Computed values

Task: estimate the rev-vdW-DF2 with spin-orbit coupling result for a 5-layer stack of WSe2 in AbA BcB CaC BcB AbA stacking (sites lettered from the bottom, anions in capitals) (remark: not checked against measurements).
Answer: conduction band minimum relative to the vacuum above (at 0.56 of the way from Γ to K) -4.057 eV, share of the conduction band minimum on layer 1 from the bottom 15 %, share of the conduction band minimum on layer 2 from the bottom 24 %, share of the conduction band minimum on layer 3 from the bottom 22 %, share of the conduction band minimum on layer 4 from the bottom 24 % and share of the conduction band minimum on layer 5 from the bottom 15 %